{"formula": "CoCl₂(10-14) with a single extra CoCl₂ formula unit", "case": "added Co atom (originally bonded to 4 Cl) carrying 1 CH3CN, 1.49 nm² surface cell", "xc": "r²SCAN+rVV10", "Bader charge of the Co atom [e]": 1.22, "total Bader charge of the ligands [e]": 0.05, "outward displacement of the Co atom [Å]": 0.61, "length of the Co atom's shortest bond to the surface [Å]": 2.22, "number of the Co atom's remaining bonds to the surface": 3}
{"formula": "rhombohedral BaTiO₃", "sg": "R3m, No. 160", "case": "Co interstitial", "xc": "r2SCAN", "remark": "this charge state isn't settled", "Bader charge of the Co atom (defect charge +4) [e]": 1.47, "Bader charge of the Co atom (defect charge +3) [e]": 1.32, "Bader charge of the Co atom (defect charge +2) [e]": 1.07, "Bader charge of the Co atom (defect charge +1) [e]": 0.77, "Bader charge of the Co atom (defect charge -1) [e]": 0.49}